DFT results

rev-vdW-DF2 run on PbMgSe2 [Pmmn] finished: CBM effective mass = 0.29 m_0